Calculated properties

Compound; Symmetry; Theory; Compression modulus [GPa]
CaSbS2I; C2/m; r²SCAN+rVV10; 33
hexagonal ScNi5; P6/mmm; r²SCAN; 178
orthorhombic CuAsTe; Pbcn; r²SCAN; 60
perovskite ScCrO3; -; r²SCAN+U; 217
Ti3IrN; Cmcm; GGA-PBEsol; 221
tetragonal In2TeS4; I4/m; r²SCAN; 21
orthorhombic Co7Ge; Pmm2; r²SCAN; 206
trigonal Mg3P2; P-3m1; r²SCAN; 66